DFT results

Compound	Case	Theory	Remark	Lowest segregation energy, referenced to a substitutional site in bulk Au (negative values favour segregation) [eV]
bismuth impurity at the CSL Σ9 (221)[1-10] symmetric tilt boundary in fcc gold	one segregated atom for every 0.77 nm² of boundary	r2SCAN	this method missed its lab check	-0.49